Computed values

Task: estimate the r²SCAN+rVV10 result for the reaction C2H4(g) → C2H4* (addition to dangling bonds; one C atom bonds to each site) at two neighbouring top atoms (bare Si and bare Si) on 4H-SiC(0001) with all other sites capped by H (0.98 nm² surface cell).
Answer: length of the new C-Si bond in the product (shorter of two) 1.91 Å and length of the new C-Si bond in the product (longer of two) 1.91 Å